DFT results

| Formula | Space group | System | Theory | Remark | Result |
|---|---|---|---|---|---|
| tetragonal Li2HgBr4 | I-42m, No. 121 | 1 GPa | DFT-HSE06 | - | theoretical direct band gap 3.361 eV |
| tetragonal Y3HfCu2 | P4/mmm, No. 123 | - | DFT-HSE06 | - | formation energy from the elements -0.08 eV/atom |
| tetragonal Ba4GeP | P4/mmm, No. 123 | - | MS-PBEl | doubtful: it includes the strain energy of another functional's geometry | formation energy from the elements -0.69 eV/atom |
| MnCo2Zn4 | R-3m | - | DFT-r2SCAN | without LO-TO splitting | highest Γ-point phonon frequency 248 cm-1 |
| monoclinic InGaSe2 | C2/c, No. 15 | - | r²SCAN+rVV10 | - | average volume per atom 25.9 Å^3/atom |
| monoclinic Ga3Al2N4P | Cm, No. 8 | -1% (010) biaxial strain | HISS | - | average volume per atom 12.0 Å^3/atom |
| cubic ZrHfRu2 | Fm-3m, No. 225 | - | DFT-PBEsol | - | electron-phonon mass enhancement parameter λ 0.148; electron MFP at 300 K 35.51 nm |
| orthorhombic Zr4PdAg | Cmmm, No. 65 | - | WC | - | density of states N(E) averaged over approximately EF ± 0.2 eV 0.558 states/eV per atom |